Calculated properties

At the DFT-PBEsol level, La2BC3 (Amm2) (remark: doubtful: the cell and its end members may not have kept one structure) shows an energy of mixing ΔE$_{mix}$ (reference states: LaC$_2$ and LaB$_2$, both in space group I4/mmm) of -20.00 meV atom⁻¹.